DFT results

Compound & Space group & System & Theory & Remark & Energy of formation [eV per atom] \\
\hline
tetragonal Cu2Pt & I4/mmm & - & DFT (LDA) & doubtful: it includes the strain energy of another functional's geometry & -0.10 \\
monoclinic Fe2HfMgRe2 & Pm & - & DFT-r2SCAN & doubtful: it includes the strain energy of another functional's geometry & -0.02 \\
orthorhombic NS2Sc3 & Immm & - & PBE+D2 & doubtful: it includes the strain energy of another functional's geometry & -1.88 \\
monoclinic AlCu2InO4 & C2/m & - & PBE+D3(BJ) & doubtful: it includes the strain energy of another functional's geometry & -1.50 \\
monoclinic zinc metagermanate & C2/c & - & DFT-r2SCAN & doubtful: it includes the strain energy of another functional's geometry & -1.73 \\
Hf3CN2 & P-3m1 & - & DFT-PBEsol & - & -1.70 \\
tetragonal HfNb2O6 & P4_2/mnm & - & DFT-r2SCAN & doubtful: it includes the strain energy of another functional's geometry & -3.13 \\
Cd3Br4Cl2 & P-1 & sheet, 1 layer & PET-OMat-S+D3(BJ) (machine-learned potential) & - & -1.14 \\